Calculated properties

Crystal & Case & Functional & Formed N-Si bond length in the final state (FS) [angstrom] & Formed H-Si bond length in the final state (FS) [angstrom] \\
\hline
bare Si(001)-2×1 surface & reaction NH3(g) → NH2* + H* (dissociative adsorption) at the two atoms of one dimer (bare Si and bare Si), 2.36 nm² supercell & r2SCAN+rVV10 & 1.72 & 1.49 \\